DFT results

YTiPt6 in No. 123 by HSE06 hybrid DFT => calculated energy band gap 0.00 eV
Ga4AlAsSb4 in Imm2 by r2SCAN meta-GGA => harmonic average of the effective mass of holes over crystal directions 0.093 m0